F2 adsorption on AlN(0001) covered by NH2 on 0.75 and NH3 on 0.25 of the top Al atoms, coverage 1.00 per nm², reacted: split into HF (with H from the surface, unbound) and F (on Al), 1 F-F bond opened; r2SCAN+rVV10 (remark: the slab has an unscreened polarization field); net Bader charge on the adsorbate's original atoms: -1.68 e; vacuum level shift on adsorption: 0.74 eV
GaCl3/RuAl(110), clean surface, coverage 1.00 per nm², reacted: split into GaCl (on Ru) and 2 × Cl (on Al and Ru), 2 Ga-Cl bonds opened; r2SCAN+rVV10; net Bader charge on the adsorbate's original atoms: -1.17 e; work function change on adsorption: 0.55 eV